First-principles data

- 3-atom Cu cluster on TiN(111), with a full layer of O in the places of the next N, and H on one O in three, most stable configuration found, no reaction with the surface: r2SCAN+rVV10 (remark: this method missed its lab check; the intact adatom is only metastable; an idealized termination) per-atom dissociation energy of the supported cluster into isolated adatoms 1.09 eV, dissociation energy for loss of one atom as an isolated adatom 1.85 eV
- a 3-atom Ti cluster on bare RuO2(110), lowest form found, including any reaction with the surface: DFT (PBEsol) (remark: the same calculation in r2SCAN+rVV10 missed its lab check; it reacts with the surface, and a lower structure may well be missing; the slab's magnetism may be an artefact) per-atom dissociation energy of the supported cluster into isolated adatoms 1.29 eV, energy per metal atom referenced to the bulk phase of the metal -3.78 eV, Eb/n relative to isolated gas-phase atoms (positive = bound) 9.60 eV